DFT results

crystal	symmetry	theory	remark	surface energy per unit area [J/m2]
tetragonal SnBeP2(101)	I-42d	r2SCAN+rVV10	-	1.13
orthorhombic Al4GaAs5(010)	Imm2	r²SCAN	-	0.78
rhombohedral Sn3SrCs4Se9(12-32)	R3	r2SCAN+rVV10	perhaps lowered by a distortion	0.45
tetragonal Ni9Hf2Mg(001)	P4/mmm	r²SCAN	-	1.98